r2SCAN gives H at an interstitial site in a-InGaZnO4 (Q = +1, μ3-hydroxo, r(Zn–O) = 1.99, 2.25 Å, r(Ga–O) = 2.01 Å, shortest r(H···O′) = 1.7 Å) (remark: a learned potential made the glass; this method's wavenumbers just missed their lab check) a harmonic O-H stretching frequency of 3210 1/cm, an interatomic distance of the O–H bond of 0.989 Å and a net charge on H by Bader partitioning of 0.62 e.
r2SCAN gives H interstitial in amorphous In-Ga-Zn-O (In:Ga:Zn = 2:1:1) (-1 charge, hydroxyl H on an O linked to Zn at 1.92 Å and In at 2.28, 2.33 Å, next O at 1.77 Å from H) (remark: a learned potential made the glass; this method's wavenumbers just missed their lab check) a harmonic O-H stretching frequency of 3227 1/cm, an interatomic distance of the O–H bond of 0.991 Å and a net charge on H by Bader partitioning of 0.62 e.
r2SCAN predicts that H_i in a-Ga-Zn-O (Ga:Zn = 1:5) (q = -1, O–H group with O–Zn = 2.00, 2.00, 2.20 Å and H···O = 1.74 Å to the next O) (remark: a learned potential made the glass; this method's wavenumbers just missed their lab check) has a harmonic O-H stretching frequency of 3125 1/cm, an interatomic distance of the O–H bond of 0.994 Å and a net charge on H by Bader partitioning of 0.60 e.